Simulation summary

Compound; Symmetry; Case; Functional; Volume [Å³/atom]
BaPbZr2O6; Amm2; -; DFT-PBEsol; 15
LaYO₂Te; I4mm, no. 107; -0.8% biaxial strain in the (001) plane; DFT-r2SCAN; 21